r2SCAN shifted to the HSE06 gap gives pseudowollastonite-type SrGeO3 (C2/c) an onset of direct absorption at 1 per μm of 5.53 eV, a calculated onset above band gap of 0.25 eV, an onset of direct absorption at 10 per μm of 6.27 eV, a direct absorption at 589 nm of 0.00 per μm and an efficiency of an ideal solar cell 0.5 μm thick by direct absorption of 0.0 %.

r2SCAN predicts that Ti5Ir6Ga (Immm) has a log moment slope with log volume of 0.87 and a hydrostatic bulk modulus of 246 GPa.

r2SCAN+rVV10 gives C13H24OS2 (P2_1) a hole mass (along b) of 11 m_e and a hole mass (at 21° from [101]) of 42 m_e.

r2SCAN predicts that SrRhSi2 (Cmcm) has a volume of 20.0 Å³/atom.

r2SCAN+U gives PuBrCl2 (Cc) a calculated least direct gap of 1.78 eV and a calculated band gap with spin-orbit coupling of 1.61 eV.

r2SCAN gives La2RuIn8 (P4/mmm) a unscreened plasma energy of free electrons of 4.08 eV, a least unscreened plasma energy over polarisations of 3.06 eV, a lowest plasmon of 12.07 eV, a plasmonic quality −ε1/ε2 at 633 nm of 0.37, a sunlight absorbed by an opaque piece of 36 % and a daylight through a 10 nm film of 21 %.

r2SCAN predicts that ThPt2Ge2 (P4/nmm) has a unscreened plasma energy of free electrons of 4.23 eV, a least unscreened plasma energy over polarisations of 3.03 eV, a lowest plasmon of 16.12 eV, a sunlight absorbed by an opaque piece of 47 %, a daylight through a 10 nm film of 29 % and a width of hyperbolic range of 0.00 eV.

r2SCAN gives Nb10Ga3Sn3 (Fmm2) a states at the Fermi level per eV per atom of its element (Nb 4d) of 0.88, a states at the Fermi level per eV per atom of its element (Ga 4s) of 0.018, a states at the Fermi level per eV per atom of its element (Ga 4p) of 0.16, a states at the Fermi level per eV per atom of its element (Sn 5s) of 0.020 and a states at the Fermi level per eV per atom of its element (Sn 5p) of 0.14.